According to RPBE//rev-vdW-DF2, the reaction Al(CH3)Cl* → Al(CH3)* + Cl* on W(110) (remark: a bond is so stretched that an adsorbate may be little more than its pieces) has an activation barrier relative to the adsorbed reactant of 0.01 eV.
According to LAK + Landauer transport, Ag at the Σ11 (113)[1-10] symmetric tilt grain boundary in fcc Cu (dopant on Cu site, 1.18 dopant atoms/nm²) (remark: the same calculation in r2SCAN missed its lab check on pure metals' clean boundaries; may not be converged) has an excess specific resistance relative to the clean boundary of 0.0036 fΩ m², a RA product of 0.0706 fΩ m², a mean electron reflection probability of 7.40 % and an area-normalized Landauer conductance of 1.048 ×10¹⁵ S/m².
According to ωB97X-D3(BJ), gaseous Rh(OMe)⁻ (doublet, anion of: methoxorhodium) (remark: a ground state's spin is unsure) has a rhodium–oxygen distance of 2.017 angstrom.
According to r²SCAN + T-matrix and Boltzmann transport, a nitrogen-on-oxygen substitution (N_O) in rutile germanium(IV) oxide (uncharged defect with 1 unpaired spin, mean over directions) (remark: this method missed its lab check; leaves out scattering by the defect's spin or reorientation) has a n_defect for a 10% reduction in κL at 300 K of 4.7e+20 cm^-3.